{"formula": "amorphous HfO2 with 6.7 OH/nm²", "case": "reaction O-[C4H12NSi]* + Hf(NEtMe)4 → O-Hf(NEtMe)3* + [C4H12NSi]NEtMe (Hf(NEtMe)4 = tetrakis(ethylmethylamido)hafnium) at a full inhibitor layer of bis(dimethylamino)dimethylsilane (bound by SiMe2(NMe2)2 + H* → SiC4H12N* + C2H7N; 1.7 per nm²), 1.19 nm² cell, gas at 10 Pa", "xc": "transition-state theory on ωB97M-V//r²SCAN+rVV10", "remark": "not checked against measurements; a higher saddle may lie on the way; from a constrained structure, not a true saddle; one patch of a glass that a learned potential made; other bonds change too; the true top may be higher; with estimated vibrations", "log10 of the net rate per site in s⁻¹, ignoring competing reactions (150 °C)": -15.1, "log10 of the net rate per site in s⁻¹, ignoring competing reactions (250 °C)": -13.3, "log10 of the net rate per site in s⁻¹, ignoring competing reactions (350 °C)": -12.0}
{"formula": "Rh(111) (clean surface)", "case": "reaction Hf(NMe2)4 → C8H23HfN4* + H* (by C-H scission; Hf(NMe2)4 = tetrakis(dimethylamido)hafnium) at a full inhibitor layer of (dimethylamino)trimethylsilane (bound by SiMe3(NMe2) → SiC5H14N* + ½ H2; 2.0 per nm²), 0.99 nm² cell", "xc": "r²SCAN+rVV10", "remark": "not checked against measurements; r2SCAN+rVV10's magnetism here may be an artefact", "transition-state energy (relative to the separated reactants) [eV]": -0.21, "activation barrier (from the adsorbed state) [eV]": 0.81, "shift of the transition-state energy by the inhibitor (inhibited less uninhibited surface, each at its best site) [eV]": 3.42, "reaction energy (from the separated reactants to the adsorbed products) [eV]": -0.71}
{"formula": "TiN(111), with a full layer of O in the places of the next N, and H on one O in three, carrying the product of O-H* + Ru(EtCp)(NC4H4) → O-Ru(EtCp)* + pyrrole", "case": "H2 adsorbed, 0.93 nm² cell, gas at 10 Pa", "xc": "transition-state theory on r²SCAN+rVV10", "remark": "not checked against measurements; the precursor's own reaction is doubtful", "log10 of the equilibrium fractional coverage by the intact molecule, ignoring reactions (250 °C)": -7.7}
{"formula": "amorphous SiO2 with 4.1 OH per nm²", "case": "reaction O-H* + Ru(tmm)(CO)3 → O-Ru(CO)3(tmm·H)* (Ru(tmm)(CO)3 = tricarbonyl(trimethylenemethane)ruthenium) at a full inhibitor layer of benzoic acid (bound by PhCOOH + OH* → C7H5O2* + H2O; 3.4 per nm²), less one molecule per cell,, 1.45 nm² cell, gas at 10 Pa", "xc": "transition-state theory on rev-vdW-DF2//r²SCAN+rVV10", "remark": "not checked against measurements; one patch of a glass that a learned potential made; the product can fall back, so it assumes a further step that takes 1 s; the slab has a lower form; with estimated vibrations", "log10 of the net rate per site in s⁻¹, ignoring competing reactions (150 °C)": -25.0, "log10 of the net rate per site in s⁻¹, ignoring competing reactions (250 °C)": -23.0, "log10 of the net rate per site in s⁻¹, ignoring competing reactions (350 °C)": -21.6}
{"formula": "clean NiSi(010) (Pnma setting, b the shortest axis)", "case": "reaction MoO2Cl2 → MoO2Cl* + Cl*, 1.13 nm² cell", "xc": "rev-vdW-DF2//r²SCAN+rVV10", "remark": "r2SCAN+rVV10 missed its lab check on barriers; a higher saddle may lie on the way; its electronic state is in doubt; the path was followed in a higher electronic state; the saddle may be that of another motion; the slab has a lower form", "transition-state energy (relative to the separated reactants) [eV]": -1.76}
{"formula": "bare W(110)", "case": "reaction Hf(OiPr)4 → Hf(OiPr)3* + OiPr* (Hf(OiPr)4 = tetraisopropoxohafnium) at a full inhibitor layer of aniline (bound by aniline → C6H6N* + ½ H2; 2.7 per nm²), less one molecule per cell,, 1.48 nm² cell", "xc": "r²SCAN+rVV10", "remark": "an unconfirmed saddle", "reacting Hf-O distance at the transition state [Å]": 3.03, "reacting Hf-W distance at the transition state [Å]": 2.99, "reacting O-W distance at the transition state [Å]": 1.96}
{"formula": "β-Si3N4(0001) with 6.0 OH and 6.0 NH per nm², carrying the product of Ru(chd)(CO)3 → Ru(chd)(CO)2* + CO", "case": "reaction Ru(chd)(CO)2* + H2 → RuH(CO)2(chd·H)* (and then RuC8H10O2 leaves to the gas), 1.50 nm² cell", "xc": "rev-vdW-DF2//r²SCAN+rVV10", "remark": "not checked against measurements; a higher saddle may lie on the way; a lower path may exist; an unconfirmed saddle; the reference surface relaxed to a lower form; the saddle may be that of another motion; the slab has a lower form", "transition-state energy (relative to the separated reactants) [eV]": 0.78}
{"formula": "w-CoO(0001) with a bridging OH density of 5.7 × 10¹⁴ cm⁻² (Co native oxide model)", "case": "inhibitor layer of ethanol (bound by EtOH + OH* → C2H5O* + H2O), 1.40 nm² cell, 0.7 molecules per nm²", "xc": "r²SCAN+rVV10", "fraction of the surface covered by the molecules' van der Waals spheres": 0.13, "diameter of the widest opening [Å]": 9.6, "mean height of the molecules' top atoms above the surface [Å]": 2.6}
{"formula": "Cu(111) (clean surface)", "case": "reaction [C3H7O]* + Ru(EtCp)2 → EtCp* + [C3H7O]Ru(EtCp) (Ru(EtCp)2 = bis(ethylcyclopentadienyl)ruthenium) at a full inhibitor layer of isopropanol (bound by iPrOH → C3H7O* + ½ H2; 3.4 per nm²), 1.48 nm² cell", "xc": "r²SCAN+rVV10", "remark": "not checked against measurements; a lower path may exist; an inhibitor lifts off the surface, over an unknown barrier; from a constrained structure, not a true saddle; includes a rearrangement of the surface; the products lie above the transition state; the top may be a constrained point on the way into the layer", "transition-state energy (relative to the separated reactants) [eV]": 1.90}
{"formula": "(110) face of molybdenum with a half monolayer of atomic oxygen adsorbed in threefold hollow positions (2×1 periodicity)", "case": "bis(ethylcyclopentadienyl)ruthenium adsorbed on a full inhibitor layer of butanethiol (bound by BuSH → C4H9S* + ½ H2; 5.0 per nm²), 1.82 nm² cell", "xc": "rev-vdW-DF2//r²SCAN+rVV10", "remark": "not checked against measurements", "molecular adsorption energy (negative if bound) [eV]": -0.71}
{"formula": "Si(100)-(2×1) surface with one NH2 and one H per dimer and all NH2 groups aligned on one side of the row", "case": "reaction N-H* + Hf(NEtMe)4 → N-Hf(NEtMe)3* + HNEtMe (Hf(NEtMe)4 = tetrakis(ethylmethylamido)hafnium), 1.18 nm² cell, gas at 10 Pa", "xc": "transition-state theory on rev-vdW-DF2//r²SCAN+rVV10", "remark": "this method missed its lab check on sticking probabilities; crowded by its periodic images", "Arrhenius activation energy of the reaction from the adsorbed state (250 °C) [eV]": 0.22, "log10 of the rate constant of the reaction from the adsorbed state in s⁻¹ (250 °C)": 10.0, "log10 of the reverse rate constant in s⁻¹ (250 °C)": 9.1, "log10 of the reaction probability per collision (250 °C)": -3.9}
{"formula": "Cu2O(100) with 5.6 bridging OH per nm² (a model of copper's native oxide), carrying the product of O-H* + Mo(NtBu)2(NMe2)2 → O-Mo(NtBu)2(NMe2)* + HNMe2", "case": "reaction Mo(NtBu)2(NMe2)* + H2 → MoH(NtBu)(NHtBu)(NMe2)*, 1.43 nm² cell", "xc": "rev-vdW-DF2//r²SCAN+rVV10", "remark": "not checked against measurements", "reaction energy (from the separated reactants to the adsorbed products) [eV]": 0.31}